## Rh (Fm-3m, cubic), kink in a ledge lying along [011] on the (100) surface plane, averaged over rhodium atoms having 10 neighbors within a 3.20 Å radius, from high-index (11 -2 1) without reconstruction, 8.0 Å between kinks, terraces of width 9.8 Å
DFT (PBEsol) results
outward displacement from the bulk site (normal to the vicinal surface): 0.03 Å
mean change in its bond lengths from the bulk: -0.5 %
centre of its occupied d states (relative to the Fermi level): -2.75 eV